First-principles data

* Fe3NiB2 (space group Cmcm): rSCAN (remark: doubtful: it includes the strain energy of another functional's geometry) formation enthalpy -0.22 eV atom⁻¹
* Cr2AgTe4 (space group Fd-3m): revTPSS (remark: doubtful: it includes the strain energy of another functional's geometry) formation enthalpy -0.17 eV atom⁻¹
* zinc-blende SnS: DFT (PBEsol) formation enthalpy -0.13 eV atom⁻¹; vs experiment: SnS (Pnma): formation enthalpy -24 kcal/mol, or -0.52 eV/atom (298 K)
* Zr5SiN8 (space group R-3m): DFT (PBE) formation enthalpy -1.27 eV atom⁻¹
* MgZrRuGa (space group F-43m): SevenNet-l3i5 (machine-learned potential) formation enthalpy -0.33 eV atom⁻¹
* ZrS2 (space group Fm-3m): r2SCAN meta-GGA formation enthalpy -1.53 eV atom⁻¹; vs experiment: ZrS2 (α, P-3m1): formation enthalpy -577.39 kJ/mol (298 K)
* CsFe3F10 (space group Pma2): PBE+U formation enthalpy -2.70 eV atom⁻¹
* CdGe2I6 (space group P-3m1): rVV10 formation enthalpy -0.78 eV atom⁻¹
* ordered Co2Ge0.5Si0.5 (space group P-6m2): r2SCAN meta-GGA (remark: doubtful: it includes the strain energy of another functional's geometry) formation enthalpy -0.03 eV atom⁻¹
* BiAs3Se2Te4 (space group Imm2): SCAN (remark: doubtful: it includes the strain energy of another functional's geometry) formation enthalpy 0.09 eV atom⁻¹
* MnMoN2 (space group P-6m2): DFT (PBE) (remark: not the ground state) formation enthalpy -0.31 eV atom⁻¹
* HgBiAlTe4 (space group I-4): DFT (PBEsol) formation enthalpy -0.17 eV atom⁻¹
* ScHfZr3AlN2 (space group P3m1): DFT (PBEsol) formation enthalpy -1.10 eV atom⁻¹
* Pd2Ni2PtSi3 (space group Pm): DFT (PBEsol) formation enthalpy -0.43 eV atom⁻¹
* Sm3FeAlS7 (space group P6_3): DFT (PBE) formation enthalpy -1.86 eV atom⁻¹
* PtCu (space group Amm2): r2SCAN meta-GGA (remark: doubtful: it includes the strain energy of another functional's geometry) formation enthalpy 0.02 eV atom⁻¹
* ordered TiSi0.5Ge0.5 (space group Immm): vdW-DF-cx (remark: doubtful: it includes the strain energy of another functional's geometry) formation enthalpy -0.54 eV atom⁻¹
* Sr2TiSnO6 (space group I4/m): RPBE formation enthalpy -2.67 eV atom⁻¹
* Sc2Mn3O8 (space group Cmce): PBE+U formation enthalpy -2.60 eV atom⁻¹
* TiMoCSi (space group R3m): LAK (remark: doubtful: it includes the strain energy of another functional's geometry) formation enthalpy -0.35 eV atom⁻¹
* Ni8In3Bi (space group P-6m2): DFT (PBE) formation enthalpy 0.02 eV atom⁻¹
* Zn2SSe (space group P-4m2): DFT (PBE) formation enthalpy -0.75 eV atom⁻¹
* CdSnMgO3 (space group Pmm2): revTPSS formation enthalpy -1.51 eV atom⁻¹
* ordered RuGe0.5Si0.5 (space group Pmn2_1): MACE-MPA-0 (machine-learned potential) formation enthalpy -0.44 eV atom⁻¹
* V2WMoTe8 (space group Pmm2): DFT (PBEsol) (remark: doubtful: it includes the strain energy of another functional's geometry) formation enthalpy -0.18 eV atom⁻¹
* TaV2Si3C6 (space group P3m1): DFT (PBEsol) formation enthalpy -0.03 eV atom⁻¹
* Cs3Bi (space group Fm-3m): DFT (PBEsol) formation enthalpy -0.38 eV atom⁻¹
* CoPtB2 (space group Amm2): RPBE (remark: doubtful: it includes the strain energy of another functional's geometry) formation enthalpy -0.07 eV atom⁻¹
* NaOH (space group R3m): r2SCAN+D4 formation enthalpy -1.44 eV atom⁻¹; vs experiment: NaOH (rhombic, Cmcm): formation enthalpy -425 kJ/mol (298 K)
* Ti4RhAl7 (space group Pmmm): DFT (PBEsol) (remark: doubtful: it includes the strain energy of another functional's geometry) formation enthalpy -0.48 eV atom⁻¹
* ZrSi4C3Ge2 (space group P3m1): MACE-MPA-0 (machine-learned potential) formation enthalpy -0.06 eV atom⁻¹
* CrMoO6 (space group P2_1/m): DFT (PBE) (remark: doubtful: it includes the strain energy of another functional's geometry) formation enthalpy -1.66 eV atom⁻¹